Task: estimate the PBE result for Ca2MgPtPd (space group Imm2, orthorhombic).
Answer: cell parameter a 4.342 angstrom, unit-cell edge length b 8.872 angstrom, c 5.908 angstrom, mass per unit volume 5.924 g/cm3, average nearest-neighbour interatomic distance 2.841 angstrom and minimum atomic pair distance r_min 2.668 angstrom

Task: estimate the LDA result for ZrSnHf2Si2O12 (space group C2).
Answer: average volume per atom 19.9 Å³/atom

Q: What does PBE+D3(BJ) give for a sheet of Sb4S3Te3 (space group Cm) (2 layers)?
A: The calculated bandgap is 0.32 eV.

Q: What does PBEsol give for neutral antisite P on the Al sublattice in zinc-blende aluminum monophosphide (space group F-43m, cubic) (54-atom supercell)?
A: The calculated widest gap in the density of states around EF is 0.623 eV and the calculated gap between the highest occupied and lowest unoccupied levels is 0.000 eV.
In experiments on undoped AlP (F-43m), the band gap is 2.52 eV.

Task: estimate the PBE result for the (11-20) facet of InGaN2 (space group R3m, rhombohedral) (d_slab = 5.1 Å).
Answer: surface energy σ 1.34 J/m²

Task: estimate the LDA result for a Co substitutional on Cr (next to 1 N) in Nb2Cr2CN (space group P4mm, tetragonal) (1 out of 8).
Answer: cell parameter a 3.027 angstrom, c 7.127 angstrom, mean dopant–nearest-neighbour distance 1.880 angstrom and volumetric strain based on volume per atom -0.205 %

Q: What does LDA give for the (0 0 1) facet of MnP-type chromium(III) phosphide (space group Pnma, orthorhombic) (d_slab = 5.9 Å) (remark: doubtful)?
A: The N(E) within ~0.2 eV of EF is 1.266 states/eV per atom.

Task: estimate the PBEsol result for an Al substitutional on Ge (site 1 of 7) in SnGe7C4 (space group Cm, monoclinic) (1 out of 21).
Answer: cell parameter a 13.43 angstrom, unit-cell edge length b 3.442 angstrom, c 8.598 angstrom, ⟨d⟩ from the doped site to its 2 NNs 2.069 angstrom and volumetric strain based on volume per atom -0.221 %

Task: estimate the PBEsol result for Ti2Nb2CN3 (space group I4/mmm).
Answer: N(E) within ~0.4 eV of EF 0.404 states/eV per atom and ΔE_mix vs. P4/mmm TiNbN2 and P4/mmm TiNbC2 -14.23 meV per atom

Task: estimate the SevenNet-l3i5+D3(BJ) (machine-learned potential) result for GdY2N3 (space group P-3m1, trigonal) (remark: without LO-TO splitting).
Answer: highest Γ-point phonon frequency 544 cm-1

Q: What does HSE06@PBE give for the (0 1 0) facet of Ba3P4 (space group Fdd2, orthorhombic) (d_slab = 18.3 Å)?
A: The calculated direct gap Eg,dir is 1.024 eV.

Q: What does MACE-MPA-0+D3(BJ) (machine-learned potential) give for ZrSn2S3Se3 (space group Cm, monoclinic)?
A: The E_form is -0.78 eV/atom.

Task: estimate the HSE06@PBE result for neutral antisite Hf on the Zr sublattice (site 2 of 2) in HfZr3O8 (space group Amm2, orthorhombic) (24-atom supercell).
Answer: calculated widest gap in the density of states around EF 6.197 eV and calculated gap between the highest occupied and lowest unoccupied levels 6.197 eV

Task: estimate the LDA result for a (001)-oriented slab of CaGe (~8 Å thick, outermost Ca replaced by La).
Answer: average nearest-neighbour interatomic distance 2.787 angstrom, out-of-plane distance between the outermost atoms 6.210 angstrom and dNN between a substituted site and the rest of the film 3.080 angstrom

Task: estimate the GFN1-xTB (tight binding) result for Al2GaBAs4 (space group P-42m).
Answer: arithmetic mean of the Voigt and Reuss shear moduli 35.04 GPa, Hill-averaged Young's modulus 91.45 GPa, max. Γ phonon freq. (computed cell) 466.8 cm-1, ΔE_mix vs. P-43m Al3GaAs4 and P-43m GaB3As4 26.57 meV per atom, Poisson's ratio νH in the Hill approximation 0.305 and Vickers hardness predicted by an empirical model 5.291 GPa

Q: What does PBEsol give for a Ge substitutional on Ga in GaAl (space group R-3m, rhombohedral) (1 out of 16)?
A: The cell parameter a is 2.887 angstrom, the c is 14.08 angstrom, the ⟨d⟩ from the doped site to its 12 NNs is 2.892 angstrom and the volumetric strain based on volume per atom is 0.338 %.

Task: estimate the r2SCAN result for the (0 1 0) facet of orthorhombic iron tetraboride (d_slab = 10.5 Å).
Answer: work function Φ 5.86 eV

Task: estimate the PBE result for the (11-20) facet of ferroelectric lithium metaniobate (d_slab = 10.4 Å).
Answer: surface energy σ 0.91 J/m²

Q: What does PBEsol give for the (0 1 0) facet of tantalum(V) oxide (space group Cmmm, orthorhombic) (d_slab = 19.7 Å) (remark: doubtful: it includes the strain energy of another functional's geometry)?
A: The surface energy σ is 0.84 J/m².

Q: What does PBE give for a neutral missing As atom (next to 2 Al and 2 In) in InAl3As4 (space group P-4m2, tetragonal) (32-atom supercell) (remark: doubtful: the moment doesn't fit the electron count, so bands are partly filled on this k-mesh)?
A: The net magnetic moment of the simulation cell (spin only) is 0.692 μ_B and the maximum atom-resolved spin moment is 0.058 μ_B.

Task: estimate the PET-OMAD-S (machine-learned potential) result for GaAlPSb (space group P3m1, trigonal).
Answer: B0 60 GPa

Task: estimate the HSE06@PBE result for the (11-20) facet of YLuO3 (space group P3m1, trigonal) (d_slab = 3.6 Å).
Answer: electron affinity (EA) 1.72 eV

Q: What does HSE06 give for Zn2SnGeO6 (space group R3)?
A: The calculated widest gap in the density of states around EF is 2.909 eV and the calculated gap between the highest occupied and lowest unoccupied levels is 2.909 eV.

Task: estimate the PBE result for a Ni substitutional on Co in cobalt triantimonide skutterudite (x_Ni = 12.5%) (remark: doubtful).
Answer: net magnetic moment of the simulation cell (spin only) 0.242 μ_B and maximum atom-resolved spin moment 0.045 μ_B